Simulation summary

the reaction Pt(CH2)(CH3)* → Pt(CH3)* + CH2* on Si-terminated PtSi(011) (axes b < a < c) was studied in rev-vdW-DF2, where its platinum-carbon distance in the activated complex (bond being broken) equals 2.75 Å, its magnitude of the TS imaginary frequency with the slab atoms held fixed equals 176 cm-1, its q_Bader(ads) at the TS equals -1.45 e and its ΔZPE‡ (forward) equals -0.02 eV.